Ru2Te3 in R-3 by SevenNet-0 (machine-learned potential) → C44 25.61 GPa, Poisson's ratio (Voigt–Reuss–Hill average) 0.363, isotropic aggregate V_P 2.927 km s⁻¹, polycrystalline shear wave velocity 1.356 km s⁻¹, Θ_D (elastic) 160.0 K
Lu2Pt3PdGa2 in P3m1 by MACE-MPA-0 (machine-learned potential) → C44 40.46 GPa, Poisson's ratio (Voigt–Reuss–Hill average) 0.354, isotropic aggregate V_P 3.632 km s⁻¹, polycrystalline shear wave velocity 1.726 km s⁻¹, Θ_D (elastic) 219.0 K
Ta2HfSiC4 in P3m1, on the lattice of Ta2TiSiC4 by PET-OMat-S (machine-learned potential) → C44 42.50 GPa, Poisson's ratio (Voigt–Reuss–Hill average) 0.387, isotropic aggregate V_P 5.458 km s⁻¹, polycrystalline shear wave velocity 2.342 km s⁻¹, Θ_D (elastic) 334.4 K
Na2MgH4 in I4/mmm by PET-OMat-S (machine-learned potential) → C44 23.62 GPa, Poisson's ratio (Voigt–Reuss–Hill average) 0.215, isotropic aggregate V_P 6.511 km s⁻¹, polycrystalline shear wave velocity 3.925 km s⁻¹, Θ_D (elastic) 556.3 K
Ba2IrO4 in I4/mmm by SevenNet-l3i5 (machine-learned potential) → C44 37.77 GPa, Poisson's ratio (Voigt–Reuss–Hill average) 0.315, isotropic aggregate V_P 4.653 km s⁻¹, polycrystalline shear wave velocity 2.419 km s⁻¹, Θ_D (elastic) 320.0 K
MgScSn6 in P4/mmm by PET-OMat-S (machine-learned potential) → C44 18.45 GPa, Poisson's ratio (Voigt–Reuss–Hill average) 0.376, isotropic aggregate V_P 3.446 km s⁻¹, polycrystalline shear wave velocity 1.536 km s⁻¹, Θ_D (elastic) 175.4 K
MgY in Pm-3m, on the lattice of MgLa by BLYP → C44 25.21 GPa, isotropic aggregate V_P 3.627 km s⁻¹, polycrystalline shear wave velocity 2.154 km s⁻¹, Θ_D (elastic) 222.6 K; vs observed: unstrained MgY (Pm-3m): C44 39 GPa
Fe7Pt2Ni5 in P4/mmm by PET-OMat-S (machine-learned potential) → C44 117.3 GPa, Poisson's ratio (Voigt–Reuss–Hill average) 0.260, isotropic aggregate V_P 5.163 km s⁻¹, polycrystalline shear wave velocity 2.942 km s⁻¹, Θ_D (elastic) 424.2 K
TaW2N3 in R32 by PET-MAD-S 1.6 (machine-learned potential) → C44 127.1 GPa, Poisson's ratio (Voigt–Reuss–Hill average) 0.295, isotropic aggregate V_P 5.677 km s⁻¹, polycrystalline shear wave velocity 3.063 km s⁻¹, Θ_D (elastic) 467.0 K
Sr3Mg4Y in P4/mmm by SevenNet-l3i5 (machine-learned potential) → C44 16.64 GPa, Poisson's ratio (Voigt–Reuss–Hill average) 0.321, isotropic aggregate V_P 3.815 km s⁻¹, polycrystalline shear wave velocity 1.959 km s⁻¹, Θ_D (elastic) 201.0 K
CoNiAg2 in P-6m2 by SevenNet-l3i5 (machine-learned potential) → C44 33.53 GPa, Poisson's ratio (Voigt–Reuss–Hill average) 0.364, isotropic aggregate V_P 4.524 km s⁻¹, polycrystalline shear wave velocity 2.089 km s⁻¹, Θ_D (elastic) 286.2 K
IrCoCu2Al6 in P3m1 by MACE-MPA-0 (machine-learned potential) → C44 73.48 GPa, Poisson's ratio (Voigt–Reuss–Hill average) 0.261, isotropic aggregate V_P 6.256 km s⁻¹, polycrystalline shear wave velocity 3.559 km s⁻¹, Θ_D (elastic) 479.7 K